Computed values

formula & system & method & remark & result \\
\hline
NH2/NH-terminated β-Si3N4(0001) with 6.0 NH2 nm⁻² and 6.0 NH nm⁻² & surface N atom (bonded to H and Si, and to Ru of the adsorbate; accepting an H bond from N; 0.1 Å above the adsorbate-free surface's top heavy atom) beside the adsorbed product of the step N-H* + RuCp2 → N-Ru(C5H5)* + CpH, surface coverage 0.67 nm⁻² & r2SCAN ΔSCF on r2SCAN+rVV10 geometries & its lab check passed, but had no case like this; the product may have lower forms & core-level N 1s binding energy (from the vacuum level of the adsorbate-free surface, calibrated to one measured line) 400.64 eV; core-level N 1s binding-energy shift (relative to the substrate's own line) 0.22 eV; initial-state part of the N 1s shift (relative to the substrate's own line) 0.52 eV; final-state (screening) part of the N 1s shift (relative to the substrate's own line) -0.30 eV \\
clean (0001) surface of ruthenium & N atom (in C8H24N4Ta; bonded to 2 C and Ta, and to Ru of the surface; N-C 1.46 to 1.47 Å, N-Ta 2.08 Å, N-surface Ru 2.25 Å) of reacted Ta(NMe2)5 (split into C8H24N4Ta (on Ru) and C2H6N (on Ru)), surface coverage 0.99 nm⁻² & RPBE ΔSCF on r2SCAN+rVV10 geometries & its lab check passed, but had no case like this; other products may be lower & core-level N 1s binding energy (from the Fermi level, calibrated to one measured line) 398.94 eV \\
NH2-terminated α-cristobalite SiO2(101) (4.9 NH2/nm²) & N atom (in C9H24HfN3; bonded to 2 C and Hf; accepting an H bond from N) of the adsorbed product of the step N-H* + Hf(NEtMe)4 → N-Hf(NEtMe)3* + HNEtMe, surface coverage 0.61 nm⁻² & PBEsol ΔSCF on r2SCAN+rVV10 geometries & its lab check passed, but had no case like this; one of several forms of this termination; the surface is metastable, as it has a lower form; the product may have lower forms & core-level N 1s binding energy (from the vacuum level of the adsorbate-free surface, calibrated to one measured line) 402.22 eV \\
clean (110) surface of molybdenum & N atom (in NH2; bonded to 2 H, and to 2 Mo of the surface; one of 2 alike) of the adsorbed product of the step N2H4 → NH2* + NH2* (N2H4 dissociates at its N-N bond), surface coverage 0.89 nm⁻² & PBEsol ΔSCF on r2SCAN+rVV10 geometries & the product may have lower forms & core-level N 1s binding energy (from the Fermi level, calibrated to one measured line) 398.16 eV \\
bare α-Al2O3(0001) & N atom (in C4H12NSi; bonded to 2 C and Si, and to Al of the surface) of reacted SiMe2(NMe2)2 (split into C4H12NSi (on Al and O) and C2H6N (on Al)), coverage 0.73 per nm² & r2SCAN ΔSCF on r2SCAN+rVV10 geometries & its lab check passed, but had no case like this; other products may be lower & core-level N 1s binding energy (from the vacuum level of the adsorbate-free surface, calibrated to one measured line) 404.63 eV \\
gaseous diisopropylamine (HNiPr2) & N atom (bonded to H and 2 C), free molecule & HSE06 ΔSCF on r2SCAN+rVV10 geometries & - & core-level N 1s binding energy (from the vacuum level, calibrated to one measured line) 404.14 eV; core-level N 1s binding-energy shift (relative to N bonded to 3 H in gaseous NH3) -1.38 eV \\
bare RuAl(110) surface & N atom (in C8H24N4Ta; bonded to 2 C and Ta; N-C 1.45 Å, N-Ta 2.04 Å) of reacted Ta(NMe2)5 (split into C8H24N4Ta (on Al and Ru), C2H5N (on Al and Ru) and H (on Ru)), surface coverage 1.00 nm⁻² & PBEsol ΔSCF on r2SCAN+rVV10 geometries & its lab check passed, but had no case like this; other products may be lower; the hole is probably overscreened in this small cell; a charge-transfer final state, so the main line may lie higher & core-level N 1s binding energy (from the Fermi level, calibrated to one measured line) 398.46 eV \\
4H-SiC(0001) surface with each topmost Si atom capped by one H atom & N atom (in C6H18HfN3; bonded to 2 C and Hf; one of 3 alike) of the adsorbed product of the step Si-H* + Hf(NMe2)4 → Si-Hf(NMe2)3* + HNMe2, surface coverage 1.02 nm⁻² & r2SCAN ΔSCF on r2SCAN+rVV10 geometries & its lab check passed, but had no case like this; the product may have lower forms & core-level N 1s binding energy (from the vacuum level of the adsorbate-free surface, calibrated to one measured line) 403.26 eV \\